Relaxed structures from a DFT study of these cases:
- an O vacancy with added N near the interface of amorphous HfO2 on amorphous SiO2 (model 2)
- an O vacancy near the interface of amorphous HfO2 on amorphous SiO2 (model 2)

They can include metastable forms and reference structures, such as a clean host or a free molecule. Learned potentials proposed many of the starting structures, and made any amorphous part.

A periodic cell (Hf40NO149Si35, charge +3), relaxed in r2SCAN:
225
Lattice="11 0 0 0 11 0 0 0 24.807" pbc="T T T"
O 3.152 1.68 0.026
O 2.546 5.79 0.047
Hf 7.727 1.77 0.253
O 7.261 8.114 0.492
O 4.939 9.421 0.471
O 2.415 9.877 0.454
Hf 1.424 0.744 0.62
O 0.826 7.585 0.69
O 8.747 3.313 1.011
Hf 6.684 4.529 1.063
Hf 8.744 9.301 1.168
O 5.386 6.178 1.271
O 4.598 3.832 1.512
Hf 10.555 4.169 1.466
Hf 4.542 1.853 1.625
O 0.341 2.214 1.604
O 8.28 0.195 1.661
Hf 3.414 5.53 1.755
Hf 5.413 8.09 1.839
O 6.574 2.162 2.014
O 3.388 7.721 2.049
Hf 1.538 8.7 2.106
O 1.584 4.501 2.221
O 0.651 10.682 2.198
O 10.039 8.579 2.41
O 2.756 1.254 2.615
O 7.455 5.088 2.725
O 5.107 0.324 2.946
O 10.291 5.568 2.933
O 6.788 9.275 2.892
Hf 7.09 0.394 3.28
Hf 0.688 1.362 3.486
O 1.213 7.324 3.719
O 3.239 5.51 3.915
Hf 1.17 5.199 4.04
O 5.421 7.231 3.978
Hf 10.113 7.364 3.956
O 2.281 9.72 4.12
O 10.827 3.153 4.201
Hf 3.627 0.246 4.333
Hf 7.302 5.512 4.566
O 8.228 7.357 4.614
O 7.56 1.782 4.705
O 10.26 0.712 4.846
O 7.929 10.184 4.933
O 5.568 4.484 5.031
Hf 6.543 8.652 4.997
O 1.973 1.406 5.065
O 4.437 1.996 5.057
O 10.703 8.893 5.27
O 4.944 9.966 5.289
Hf 4.42 6.144 5.422
O 8.128 4.059 5.535
O 10.796 6.025 5.457
Hf 9.44 2.534 5.578
Hf 1.669 8.894 5.806
Hf 6.162 2.716 5.917
O 1.783 4.409 5.863
Hf 2.858 2.793 6.246
O 6.436 6.665 6.179
O 3.061 7.46 6.229
Hf 9.492 10.335 6.153
O 2.792 10.348 6.832
O 5.942 0.903 7.015
O 6.436 8.936 7.045
O 8.882 1.019 7.203
O 10.131 3.624 7.211
Hf 0.27 5.389 7.237
O 4.551 3.233 7.252
O 0.337 10.09 7.48
Hf 4.85 10.168 7.476
O 9.033 8.789 7.584
O 4.514 5.754 7.652
O 1.911 2.109 7.834
O 7.254 3.193 7.821
Hf 7.54 7.339 7.797
O 1 7.373 7.758
O 9.34 6.158 7.896
O 1.999 4.934 8.327
Hf 3.024 6.819 8.346
Hf 1.774 0.156 8.567
Hf 7.215 1.147 8.572
Hf 8.83 4.327 8.695
O 3.955 8.612 8.775
Hf 10.65 8.574 8.75
Hf 5.363 4.117 8.865
O 3.667 0.449 9.054
O 7.136 5.467 9.065
O 6.102 10.513 9.081
Hf 1.551 3.356 9.516
O 10.78 4.675 9.464
O 7.142 8.028 9.564
O 0.43 1.512 9.736
O 5.898 2.308 9.692
O 3.56 3.386 10.009
O 1.626 9.511 9.962
O 8.084 0.322 10.243
O 10.174 9.92 10.255
O 2.855 6.78 10.426
O 10.744 7.405 10.436
O 9.014 3 10.451
O 5.095 5.347 10.485
Hf 4.429 1.347 10.778
Hf 3.463 8.737 10.807
Hf 6.566 9.594 10.783
Hf 9.926 0.807 10.867
Hf 6.689 6.488 11.034
O 4.641 10.322 11.213
O 1.526 4.399 11.293
O 5.308 7.964 11.274
O 8.832 5.147 11.358
Hf 10.884 5.594 11.369
N 9.362 3.821 11.582
Hf 3.458 5.007 11.649
O 2.644 1.559 11.716
Hf 0.288 8.998 11.805
O 7.914 7.988 11.87
O 5.949 1.254 12.126
O 0.395 0.259 12.235
O 2.216 9.085 12.616
O 8.632 1.452 12.661
O 0.466 7.123 12.773
O 7.314 10.155 12.783
Si 1.643 1.128 12.9
O 4.579 3.887 12.864
O 6.311 5.87 12.863
Si 7.11 0.77 13.056
Si 8.665 3.054 13.081
O 9.806 9.339 13.059
O 7.175 3.482 13.223
Si 8.301 8.832 13.178
O 2.811 6.035 13.257
O 1.005 2.414 13.644
Si 5.91 4.482 13.558
O 0.397 4.95 13.636
Si 1.371 6.286 13.882
O 2.39 0.24 14.021
Si 2.372 9.639 14.19
O 9.637 3.27 14.316
Si 0.234 3.548 14.47
O 6.951 1.006 14.616
O 7.895 8.178 14.562
O 3.72 8.99 14.74
O 1.104 9.268 15.14
O 5.893 4.564 15.16
O 1.34 6.769 15.412
O 8.236 5.779 15.64
O 5.939 9.879 15.774
Si 6.094 0.467 15.882
O 4.608 1.121 15.939
Si 8.466 7.385 15.865
O 0.717 3.834 15.952
O 10.012 7.784 15.958
Si 0.587 8.052 16.119
Si 4.639 8.958 16.069
Si 7.065 4.807 16.259
O 5.159 7.47 16.36
O 7.645 3.396 16.779
O 2.589 2.411 16.95
O 6.901 0.914 17.199
O 7.633 7.812 17.184
Si 4.051 1.85 17.296
O 3.803 9.494 17.331
Si 1.341 3.334 17.374
O 6.417 5.524 17.547
Si 6.2 7.112 17.563
O 5.22 2.891 17.73
O 0.885 8.276 17.684
Si 6.79 2.434 17.773
O 0.099 2.632 18.154
O 1.937 4.479 18.362
O 3.919 0.818 18.527
Si 3.581 10.267 18.743
O 5.605 7.577 18.945
Si 0.804 9.092 19.114
O 2.057 10.086 19.169
O 10.512 10.07 19.191
O 7.372 2.425 19.251
O 9.577 4.385 19.533
Si 10.555 3.074 19.629
O 4.516 9.71 19.927
Si 2.062 4.411 19.996
O 8.131 10.965 20.112
Si 5.205 8.314 20.307
Si 8.12 1.552 20.376
O 9.703 1.931 20.364
O 0.803 8.148 20.432
Si 9.444 10.053 20.405
O 0.879 3.412 20.506
O 3.499 3.862 20.49
O 7.828 6.266 20.53
O 9.011 8.518 20.487
O 1.837 5.856 20.624
Si 9.055 5.238 20.815
O 4.267 7.338 21.177
O 6.528 8.577 21.175
O 10.293 6.115 21.318
Si 0.743 6.801 21.332
Si 7.885 7.717 21.268
O 5.928 4.153 21.61
O 7.365 1.94 21.754
O 10.074 10.459 21.839
Si 4.344 3.963 21.862
O 8.54 4.255 22
Si 7.185 3.449 22.34
O 4.198 2.489 22.599
O 3.877 5.285 22.704
Si 4.307 6.87 22.726
O 1.078 6.961 22.908
O 8.233 7.572 22.852
O 3.88 10.754 23.215
O 5.782 6.914 23.381
Si 10.043 10.867 23.385
O 3.496 8.066 23.517
Si 4.247 1.278 23.645
O 0.445 0.557 23.792
O 8.855 0.899 23.76
O 6.894 3.309 23.945
Si 7.252 7.05 24.018
Si 3.687 9.486 24.269
Si 1.092 6.385 24.431
O 9.775 9.604 24.395
O 5.549 1.232 24.66
O 0 5.194 24.696
O 7.729 5.691 24.687

A periodic cell (Hf40NO149Si35, charge +4, net moment 1 μB), relaxed in r2SCAN:
225
Lattice="11 0 0 0 11 0 0 0 24.807" pbc="T T T"
O 2.526 5.931 0.022
O 3.133 1.674 0.058
Hf 7.71 1.756 0.248
O 7.265 8.129 0.491
O 4.912 9.412 0.472
O 2.377 9.833 0.467
Hf 1.411 0.722 0.631
O 0.925 7.436 0.721
O 8.762 3.291 0.992
Hf 6.677 4.536 1.052
Hf 8.753 9.292 1.206
O 5.38 6.182 1.29
Hf 10.553 4.139 1.441
O 4.572 3.847 1.525
Hf 4.536 1.853 1.647
O 0.354 2.212 1.616
O 8.305 0.199 1.673
Hf 3.434 5.547 1.84
Hf 5.433 8.106 1.842
O 6.57 2.161 2.013
O 3.401 7.723 2.077
O 1.607 4.531 2.174
Hf 1.565 8.723 2.204
O 0.66 10.673 2.232
O 10.155 8.507 2.329
O 2.763 1.237 2.636
O 7.461 5.048 2.717
O 5.114 0.312 2.95
O 10.292 5.527 2.911
O 6.83 9.274 2.871
Hf 7.101 0.4 3.286
Hf 0.71 1.366 3.509
O 1.231 7.267 3.681
O 3.26 5.479 3.913
Hf 10.14 7.338 3.947
Hf 1.161 5.147 4.035
O 5.426 7.245 3.976
O 2.298 9.676 4.112
O 10.875 3.162 4.215
Hf 3.643 0.23 4.357
O 8.242 7.353 4.534
Hf 7.327 5.498 4.554
O 7.578 1.779 4.707
O 10.28 0.715 4.847
O 7.96 10.175 4.92
O 5.59 4.487 5.027
Hf 6.572 8.645 4.998
O 1.99 1.391 5.081
O 4.454 1.99 5.051
O 10.729 8.886 5.233
O 4.979 9.958 5.281
O 10.808 6.009 5.437
Hf 4.453 6.149 5.439
O 8.159 4.055 5.524
Hf 9.458 2.526 5.598
Hf 6.179 2.713 5.919
O 1.808 4.411 5.861
Hf 1.681 8.902 5.861
Hf 2.88 2.793 6.25
O 6.48 6.673 6.16
O 3.083 7.467 6.218
Hf 9.517 10.324 6.151
O 2.83 10.372 6.802
O 5.962 0.904 7.01
O 6.47 8.936 7.04
O 8.908 1.014 7.189
O 4.572 3.239 7.246
O 10.155 3.624 7.214
Hf 0.287 5.389 7.241
O 0.383 10.082 7.446
Hf 4.878 10.164 7.479
O 4.539 5.764 7.63
O 9.073 8.787 7.584
O 1.024 7.389 7.731
O 1.929 2.121 7.835
O 7.283 3.191 7.813
Hf 7.57 7.342 7.808
O 9.36 6.153 7.887
O 2.014 4.943 8.324
Hf 3.045 6.819 8.347
Hf 1.792 0.171 8.566
Hf 7.234 1.148 8.574
Hf 8.848 4.328 8.705
O 3.967 8.618 8.759
Hf 10.688 8.587 8.771
Hf 5.38 4.118 8.868
O 3.682 0.451 9.048
O 7.154 5.468 9.064
O 6.123 10.514 9.078
Hf 1.566 3.359 9.524
O 10.8 4.68 9.461
O 7.16 8.034 9.563
O 0.448 1.508 9.73
O 5.915 2.31 9.685
O 1.627 9.507 9.931
O 3.579 3.391 9.999
O 8.103 0.331 10.239
O 10.183 9.925 10.261
O 2.863 6.792 10.416
O 10.758 7.405 10.435
O 9.041 2.999 10.455
O 5.098 5.364 10.466
Hf 4.441 1.358 10.783
Hf 3.469 8.748 10.801
Hf 6.575 9.597 10.79
Hf 9.938 0.817 10.873
Hf 6.695 6.492 11.036
O 4.649 10.331 11.205
O 1.544 4.407 11.292
O 8.845 5.149 11.349
O 5.312 7.972 11.261
Hf 10.9 5.596 11.378
N 9.378 3.826 11.587
O 2.644 1.564 11.697
Hf 3.474 5.017 11.653
Hf 0.287 9.002 11.823
O 7.911 7.996 11.87
O 5.963 1.262 12.119
O 0.405 0.252 12.235
O 2.227 9.094 12.599
O 8.64 1.456 12.669
O 4.588 3.875 12.848
O 0.479 7.123 12.774
O 7.319 10.164 12.783
Si 1.653 1.131 12.892
O 6.297 5.867 12.854
Si 7.115 0.778 13.064
Si 8.676 3.058 13.089
O 9.804 9.332 13.068
O 7.185 3.488 13.222
Si 8.295 8.835 13.185
O 2.827 6.044 13.256
O 1.007 2.415 13.629
Si 5.911 4.476 13.557
O 0.417 4.95 13.643
Si 1.387 6.289 13.888
O 2.412 0.247 14.007
Si 2.381 9.646 14.179
O 9.648 3.278 14.322
Si 0.247 3.545 14.473
O 6.94 1.009 14.621
O 7.872 8.176 14.559
O 3.72 8.991 14.738
O 1.095 9.276 15.104
O 5.885 4.557 15.157
O 1.351 6.782 15.414
O 8.224 5.773 15.631
O 5.932 9.881 15.79
Si 6.087 0.47 15.893
Si 8.457 7.379 15.854
O 10.006 7.776 15.915
O 4.599 1.12 15.951
O 0.739 3.811 15.956
Si 0.573 8.067 16.091
Si 4.633 8.956 16.073
Si 7.055 4.804 16.258
O 5.159 7.469 16.355
O 7.634 3.396 16.785
O 2.567 2.359 17.008
O 6.895 0.92 17.208
O 7.638 7.806 17.181
Si 4.05 1.831 17.32
O 3.783 9.477 17.336
Si 1.331 3.313 17.391
O 6.409 5.524 17.546
Si 6.2 7.113 17.556
O 5.205 2.893 17.741
O 0.843 8.318 17.657
Si 6.776 2.439 17.78
O 0.071 2.64 18.169
O 1.932 4.468 18.368
O 3.971 0.788 18.55
Si 3.548 10.254 18.742
O 5.608 7.59 18.937
Si 0.757 9.147 19.073
O 2 10.154 19.115
O 10.455 10.106 19.182
O 7.347 2.438 19.265
O 9.524 4.386 19.527
Si 10.518 3.086 19.637
Si 2.028 4.428 20
O 4.397 9.638 19.963
O 8.091 10.985 20.163
Si 5.166 8.278 20.306
Si 8.089 1.575 20.399
O 9.674 1.948 20.392
O 0.769 8.192 20.389
Si 9.406 10.067 20.411
O 0.834 3.45 20.519
O 3.454 3.893 20.542
O 7.776 6.282 20.518
O 8.96 8.534 20.471
O 1.805 5.89 20.6
Si 9.005 5.256 20.794
O 4.284 7.236 21.171
O 6.473 8.582 21.191
O 10.25 6.144 21.271
Si 0.69 6.837 21.261
Si 7.84 7.733 21.256
O 5.873 4.197 21.67
O 7.328 1.98 21.772
O 10.066 10.428 21.849
Si 4.295 3.97 21.91
O 8.498 4.298 22.007
Si 7.152 3.485 22.358
O 4.158 2.495 22.631
Si 4.302 6.864 22.739
O 3.811 5.28 22.802
O 8.208 7.58 22.839
O 1.008 6.998 22.858
O 3.837 10.76 23.236
O 5.765 6.896 23.418
Si 10.018 10.835 23.392
O 3.483 8.08 23.479
Si 4.219 1.276 23.668
O 0.408 0.544 23.82
O 8.808 0.844 23.759
O 6.879 3.324 23.968
Si 7.25 7.059 24.02
Si 1.011 6.339 24.32
Si 3.659 9.479 24.272
O 9.773 9.573 24.419
O 10.997 5.12 24.606
O 5.529 1.232 24.671
O 7.742 5.71 24.704

A periodic cell (Hf40NO149Si35, charge +2, net moment 1 μB), relaxed in r2SCAN:
225
Lattice="11 0 0 0 11 0 0 0 24.807" pbc="T T T"
O 3.134 1.667 0.016
O 2.511 5.793 0.04
Hf 7.716 1.765 0.28
O 7.247 8.066 0.498
O 4.946 9.389 0.458
O 2.423 9.867 0.454
Hf 1.412 0.718 0.624
O 0.802 7.609 0.676
O 8.726 3.312 1.027
Hf 6.65 4.513 1.067
O 5.352 6.164 1.246
Hf 8.676 9.285 1.229
O 4.563 3.827 1.498
Hf 10.542 4.163 1.465
Hf 4.518 1.846 1.627
O 0.318 2.196 1.588
O 8.256 0.207 1.683
Hf 3.384 5.526 1.75
Hf 5.404 8.065 1.843
O 6.541 2.184 2.021
O 3.38 7.71 2.039
Hf 1.532 8.682 2.123
O 1.564 4.48 2.21
O 0.656 10.66 2.202
O 10.011 8.567 2.42
O 2.743 1.246 2.607
O 7.421 5.144 2.692
O 5.088 0.297 2.918
O 10.252 5.524 2.946
O 6.815 9.25 2.86
Hf 7.061 0.381 3.302
Hf 0.679 1.36 3.48
O 1.188 7.253 3.634
O 3.23 5.49 3.899
Hf 1.157 5.156 4.046
O 5.398 7.24 3.984
Hf 10.114 7.342 3.958
O 2.291 9.664 4.138
O 10.87 3.151 4.225
Hf 3.614 0.211 4.331
Hf 7.289 5.492 4.556
O 8.226 7.338 4.624
O 7.551 1.772 4.696
O 10.236 0.702 4.784
O 7.92 10.161 4.919
O 5.564 4.464 5.025
Hf 6.538 8.631 5.02
O 1.956 1.365 5.055
O 4.426 1.949 5.065
O 10.728 8.878 5.245
O 4.995 10.007 5.271
Hf 4.4 6.118 5.42
O 8.171 4.053 5.465
O 10.814 6.022 5.461
Hf 9.437 2.515 5.588
Hf 6.155 2.678 5.935
O 1.822 4.418 5.874
Hf 1.676 8.915 5.884
Hf 9.499 10.326 6.118
Hf 2.843 2.764 6.233
O 6.435 6.629 6.172
O 3.081 7.471 6.223
O 2.821 10.369 6.825
O 6.017 0.92 7.05
O 8.915 1.017 7.127
O 6.381 8.886 7.055
O 4.517 3.215 7.246
O 10.103 3.669 7.205
Hf 0.228 5.408 7.258
O 8.97 8.807 7.516
O 0.355 10.031 7.471
Hf 4.888 10.22 7.487
O 4.487 5.741 7.645
O 7.182 3.239 7.742
O 1.027 7.415 7.723
O 1.903 2.114 7.825
Hf 7.541 7.289 7.791
O 9.449 6.274 8.026
Hf 3.021 6.836 8.349
O 1.923 4.975 8.375
Hf 1.759 0.132 8.609
Hf 7.318 1.202 8.676
Hf 10.554 8.477 8.693
Hf 5.366 4.116 8.829
Hf 8.819 4.176 8.774
O 3.96 8.615 8.795
O 3.667 0.47 9.042
O 7.151 5.461 9.011
O 6.114 10.555 9.085
Hf 1.559 3.325 9.523
O 7.147 8.017 9.547
O 10.736 4.511 9.597
O 0.528 1.472 9.74
O 5.914 2.327 9.702
O 8.884 2.394 9.705
O 3.569 3.405 10.009
O 1.701 9.544 10.029
O 10.24 9.933 10.131
O 8.039 0.091 10.349
O 2.863 6.775 10.427
O 10.75 7.401 10.433
O 5.125 5.338 10.476
Hf 9.863 0.834 10.762
Hf 4.437 1.344 10.759
Hf 3.492 8.727 10.835
Hf 6.582 9.591 10.768
Hf 6.705 6.487 11.006
O 8.597 4.984 11.124
O 4.659 10.324 11.217
O 1.55 4.427 11.315
O 5.313 7.929 11.301
Hf 10.935 5.584 11.395
Hf 3.486 5.029 11.637
O 2.663 1.581 11.703
Hf 0.309 9.033 11.734
O 7.925 8.002 11.861
N 9.327 4.303 12.018
O 0.366 0.328 12.188
O 5.922 1.304 12.154
O 8.612 1.568 12.586
O 2.208 9.092 12.634
O 0.478 7.142 12.772
O 7.313 10.185 12.79
Si 1.629 1.151 12.86
O 4.595 3.952 12.896
O 6.436 5.845 12.855
Si 7.122 0.811 13.028
O 9.822 9.381 12.993
Si 8.321 8.875 13.148
Si 8.663 3.122 13.189
O 2.846 6.089 13.242
O 7.155 3.447 13.431
O 1.062 2.456 13.633
Si 5.922 4.524 13.602
O 0.46 4.974 13.694
Si 1.41 6.329 13.88
O 2.367 0.266 13.997
Si 2.357 9.671 14.19
O 9.702 3.208 14.389
Si 0.289 3.558 14.493
O 7.946 8.224 14.548
O 7.003 0.994 14.607
O 3.71 9.036 14.758
O 5.843 4.692 15.201
O 1.102 9.32 15.17
O 1.39 6.824 15.412
O 8.237 5.815 15.637
O 5.946 9.896 15.791
Si 6.127 0.484 15.866
O 4.641 1.145 15.938
Si 8.487 7.421 15.851
O 0.767 3.836 15.98
O 10.039 7.786 15.971
Si 0.609 8.082 16.125
Si 4.638 8.984 16.076
Si 7.055 4.863 16.267
O 5.167 7.498 16.367
O 7.631 3.437 16.751
O 2.611 2.395 16.988
O 6.932 0.942 17.183
O 7.65 7.86 17.166
Si 4.084 1.851 17.307
Si 1.367 3.327 17.398
O 3.808 9.501 17.354
O 6.454 5.574 17.582
Si 6.223 7.161 17.563
O 5.239 2.905 17.744
O 0.898 8.298 17.697
Si 6.812 2.459 17.757
O 0.121 2.626 18.174
O 1.953 4.478 18.385
O 3.969 0.817 18.54
Si 3.589 10.276 18.762
O 5.633 7.635 18.944
Si 0.811 9.111 19.124
O 7.415 2.445 19.227
O 2.057 10.119 19.177
O 10.514 10.079 19.214
O 9.581 4.377 19.535
Si 10.563 3.071 19.642
Si 2.066 4.414 20.018
O 4.496 9.713 19.965
O 8.128 10.968 20.09
Si 5.207 8.323 20.323
Si 8.13 1.554 20.361
O 9.715 1.923 20.374
O 0.812 8.158 20.436
Si 9.428 10.047 20.412
O 0.879 3.419 20.527
O 3.501 3.858 20.506
O 7.819 6.259 20.532
O 8.993 8.51 20.471
O 1.838 5.862 20.639
Si 9.05 5.233 20.814
O 4.277 7.314 21.163
O 6.527 8.581 21.197
O 10.288 6.121 21.298
Si 0.736 6.808 21.335
Si 7.88 7.709 21.275
O 5.93 4.147 21.615
O 7.359 1.935 21.729
Si 4.349 3.953 21.877
O 10.022 10.435 21.863
O 8.542 4.244 21.996
Si 7.187 3.435 22.342
O 4.202 2.476 22.603
O 3.877 5.275 22.713
Si 4.304 6.862 22.72
O 1.051 6.971 22.909
O 8.236 7.552 22.853
O 3.882 10.74 23.212
O 5.781 6.917 23.361
Si 9.994 10.849 23.412
O 3.487 8.059 23.496
Si 4.24 1.263 23.652
O 0.42 0.497 23.805
O 8.844 0.93 23.761
O 6.885 3.278 23.937
Si 7.246 7.025 24.015
Si 3.687 9.471 24.269
Si 1.06 6.399 24.436
O 9.673 9.609 24.427
O 5.536 1.215 24.671
O 10.964 5.211 24.698
O 7.696 5.647 24.654

A periodic cell (Hf40NO149Si35, charge +3), relaxed in r2SCAN:
225
Lattice="11 0 0 0 11 0 0 0 24.807" pbc="T T T"
O 3.201 1.682 0
O 2.573 5.782 0.045
Hf 7.762 1.768 0.237
O 2.439 9.882 0.442
O 7.314 8.132 0.512
O 4.964 9.416 0.481
Hf 1.464 0.771 0.597
O 0.843 7.567 0.695
O 8.783 3.309 1.006
Hf 6.719 4.524 1.075
Hf 8.846 9.308 1.093
O 5.42 6.178 1.298
O 4.627 3.834 1.508
Hf 10.58 4.177 1.476
O 8.293 0.157 1.635
Hf 4.583 1.857 1.6
O 0.374 2.23 1.568
Hf 3.44 5.528 1.758
Hf 5.428 8.091 1.863
O 6.611 2.171 1.978
O 3.4 7.713 2.042
Hf 1.563 8.724 2.072
O 1.606 4.521 2.225
O 0.662 10.695 2.151
O 10.084 8.601 2.405
O 2.783 1.263 2.581
O 7.512 5.114 2.714
O 5.144 0.35 2.943
O 10.338 5.621 2.925
O 6.73 9.277 2.959
Hf 7.125 0.367 3.276
Hf 0.69 1.366 3.458
O 1.254 7.392 3.797
O 3.255 5.513 3.916
O 5.417 7.236 4.015
Hf 10.118 7.389 3.958
O 2.351 9.715 4.006
Hf 1.187 5.207 4.05
O 10.866 3.164 4.151
Hf 3.648 0.259 4.295
Hf 7.333 5.534 4.556
O 8.237 7.392 4.6
O 7.523 1.8 4.665
O 10.242 0.706 4.772
O 1.964 1.343 5.043
O 4.409 2.007 5.022
O 5.611 4.486 4.996
Hf 6.534 8.657 5.047
O 7.911 10.184 4.951
O 10.732 8.919 5.294
O 4.918 9.977 5.343
Hf 4.441 6.108 5.44
O 10.802 6.053 5.448
O 8.216 4.092 5.455
Hf 9.455 2.547 5.554
Hf 1.717 8.789 5.619
O 1.774 4.395 5.839
Hf 6.135 2.709 5.871
Hf 2.822 2.781 6.203
O 6.46 6.673 6.198
O 3.036 7.39 6.211
Hf 9.501 10.359 6.15
O 2.75 10.23 6.833
O 5.917 0.898 7.04
O 8.824 1.057 7.035
O 6.404 8.941 7.125
O 4.492 3.264 7.195
O 10.177 3.579 7.198
Hf 0.147 5.405 7.247
Hf 4.856 10.185 7.494
O 9.029 8.765 7.605
O 0.184 10.312 7.602
O 7.145 3.248 7.678
O 4.472 5.78 7.653
O 1.917 2.107 7.815
Hf 7.534 7.286 7.849
O 0.933 7.463 7.767
O 9.27 6.062 7.88
O 1.905 5.005 8.303
Hf 2.959 6.841 8.327
Hf 1.821 0.169 8.514
Hf 7.276 1.272 8.513
Hf 5.314 4.138 8.822
Hf 8.761 4.178 8.768
O 3.916 8.629 8.829
Hf 10.662 8.709 8.767
O 3.773 0.417 8.974
O 7.067 5.413 9.01
O 6.528 10.634 9.359
Hf 1.536 3.407 9.493
O 10.706 4.59 9.536
O 8.834 2.083 9.622
O 7.001 7.935 9.611
O 5.894 2.353 9.651
O 0.639 1.533 9.83
O 3.525 3.379 9.997
O 1.489 9.588 9.973
O 9.894 10.122 10.329
O 2.747 6.763 10.405
O 5.046 5.332 10.483
O 10.726 7.546 10.469
Hf 4.462 1.329 10.727
Hf 10.041 0.992 10.828
Hf 3.362 8.678 10.844
N 8.429 4.356 10.949
Hf 6.391 9.392 10.932
Hf 6.708 6.36 11.043
O 8.797 5.738 11.093
O 4.549 10.283 11.192
O 1.492 4.428 11.289
Hf 10.863 5.681 11.354
O 5.15 7.854 11.367
Hf 3.447 4.97 11.672
O 2.764 1.52 11.774
O 9.474 3.739 11.84
O 7.754 8.018 11.933
Hf 0.211 9.093 11.851
O 5.959 1.254 12.076
O 0.423 0.354 12.284
O 8.596 1.422 12.589
O 2.147 9.12 12.641
O 0.439 7.173 12.787
O 7.268 10.173 12.771
Si 1.725 1.16 12.94
O 4.612 3.869 12.871
O 6.388 5.797 12.894
Si 7.088 0.789 13.051
O 9.739 9.335 13.11
Si 8.732 2.997 13.151
Si 8.231 8.841 13.221
O 2.771 6.028 13.25
O 7.243 3.412 13.391
Si 5.948 4.426 13.592
O 1.192 2.507 13.658
O 0.338 4.977 13.653
Si 1.334 6.302 13.881
O 2.399 0.243 14.086
Si 2.34 9.645 14.225
O 9.75 3.068 14.369
Si 0.3 3.553 14.478
O 6.933 0.983 14.613
O 7.848 8.191 14.61
O 3.678 8.957 14.757
O 5.86 4.558 15.192
O 1.064 9.286 15.167
O 1.326 6.787 15.411
O 8.213 5.777 15.656
O 5.909 9.868 15.767
Si 6.08 0.454 15.887
O 4.603 1.12 15.948
Si 8.443 7.381 15.894
O 0.775 3.887 15.956
O 9.989 7.78 15.979
Si 0.564 8.052 16.132
Si 4.617 8.939 16.077
Si 7.045 4.799 16.276
O 5.149 7.457 16.375
O 7.642 3.389 16.781
O 2.594 2.408 16.973
O 6.9 0.901 17.196
O 7.617 7.803 17.218
Si 4.055 1.845 17.31
O 3.796 9.484 17.345
Si 1.366 3.364 17.378
O 6.405 5.513 17.572
Si 6.183 7.099 17.584
O 5.226 2.882 17.742
O 0.886 8.258 17.694
Si 6.794 2.422 17.773
O 0.109 2.673 18.142
O 1.97 4.501 18.369
O 3.934 0.809 18.539
Si 3.578 10.261 18.754
O 5.583 7.565 18.963
Si 0.806 9.089 19.112
O 7.378 2.419 19.25
O 2.048 10.097 19.165
O 10.506 10.057 19.164
O 9.586 4.407 19.533
Si 10.567 3.098 19.621
O 4.499 9.698 19.946
Si 2.083 4.425 20.002
O 8.145 10.972 20.115
O 9.72 1.946 20.346
Si 5.202 8.309 20.325
Si 8.14 1.56 20.374
O 0.815 8.16 20.441
Si 9.46 10.063 20.395
O 0.891 3.43 20.501
O 3.518 3.871 20.496
O 7.841 6.282 20.546
O 9.026 8.533 20.517
O 1.858 5.869 20.632
Si 9.072 5.256 20.821
O 4.282 7.325 21.203
O 6.532 8.585 21.178
O 10.311 6.129 21.324
Si 0.761 6.811 21.339
Si 7.893 7.732 21.284
O 5.958 4.158 21.604
O 7.4 1.948 21.759
O 10.132 10.498 21.801
Si 4.376 3.958 21.86
O 8.567 4.266 22.004
Si 7.213 3.458 22.341
O 4.244 2.472 22.573
O 3.913 5.269 22.722
Si 4.327 6.859 22.75
O 1.1 6.962 22.914
O 8.241 7.591 22.869
O 3.919 10.739 23.207
Si 10.116 10.89 23.349
O 5.799 6.924 23.412
O 3.512 8.056 23.534
Si 4.293 1.265 23.624
O 0.506 0.604 23.751
O 8.902 0.876 23.762
O 6.925 3.314 23.944
Si 7.272 7.059 24.041
Si 3.719 9.48 24.27
O 9.901 9.599 24.34
Si 1.117 6.373 24.431
O 5.594 1.219 24.637
O 0.026 5.183 24.694
O 7.754 5.696 24.694
